DFT results

lanthanum cobalt oxyphosphide in P4/nmm
functional: r2SCAN
unscreened free-electron (Drude) plasma energy: 3.38 eV
smallest principal value of unscreened ħω_p: 0.44 eV
lowest volume plasmon energy E_p: 14.92 eV
solar absorptance α_s (opaque): 63 %
luminous transmittance T_lum for a 10 nm thin film: 49 %
width of the energy range where the principal components of Re ε differ in sign: 0.56 eV

La6CBi2N in Fm-3m
functional: r2SCAN+rVV10
unscreened free-electron (Drude) plasma energy: 4.49 eV
lowest volume plasmon energy E_p: 10.69 eV
solar absorptance α_s (opaque): 51 %
luminous transmittance T_lum for a 10 nm thin film: 58 %
avg. Im ε_inter for λ from 800 to 2500 nm: 19

TaRhPd in Cmcm
functional: r2SCAN
unscreened free-electron (Drude) plasma energy: 3.40 eV
smallest principal value of unscreened ħω_p: 1.62 eV
lowest volume plasmon energy E_p: 11.80 eV
solar absorptance α_s (opaque): 46 %
luminous transmittance T_lum for a 10 nm thin film: 16 %
width of the energy range where the principal components of Re ε differ in sign: 0.00 eV

La2MgIn8 in P4/mmm
functional: r2SCAN
unscreened free-electron (Drude) plasma energy: 4.86 eV
smallest principal value of unscreened ħω_p: 4.72 eV
lowest volume plasmon energy E_p: 11.75 eV
plasmonic FOM (−Re ε/Im ε) at 633 nm: 0.91
solar absorptance α_s (opaque): 26 %
luminous transmittance T_lum for a 10 nm thin film: 23 %

Sc2FeAu in P4/mmm
functional: r2SCAN
unscreened free-electron (Drude) plasma energy: 5.62 eV
smallest principal value of unscreened ħω_p: 4.96 eV
lowest volume plasmon energy E_p: 12.66 eV
plasmonic FOM (−Re ε/Im ε) at 633 nm: 0.13
solar absorptance α_s (opaque): 43 %
luminous transmittance T_lum for a 10 nm thin film: 34 %

BaSr3Zn4 in P4/mmm
functional: r2SCAN
unscreened free-electron (Drude) plasma energy: 4.22 eV
smallest principal value of unscreened ħω_p: 4.04 eV
lowest volume plasmon energy E_p: 9.19 eV
plasmonic FOM (−Re ε/Im ε) at 633 nm: 0.66
solar absorptance α_s (opaque): 32 %
luminous transmittance T_lum for a 10 nm thin film: 39 %

ordered Hf1.5Ti0.5N in Amm2
functional: r2SCAN
unscreened free-electron (Drude) plasma energy: 3.91 eV
smallest principal value of unscreened ħω_p: 2.86 eV
lowest volume plasmon energy E_p: 18.25 eV
solar absorptance α_s (opaque): 49 %
luminous transmittance T_lum for a 10 nm thin film: 30 %
width of the energy range where the principal components of Re ε differ in sign: 0.00 eV

Zr2N in P42/mnm
functional: r2SCAN
unscreened free-electron (Drude) plasma energy: 3.98 eV
smallest principal value of unscreened ħω_p: 3.17 eV
lowest volume plasmon energy E_p: 14.59 eV
solar absorptance α_s (opaque): 49 %
luminous transmittance T_lum for a 10 nm thin film: 32 %
width of the energy range where the principal components of Re ε differ in sign: 0.00 eV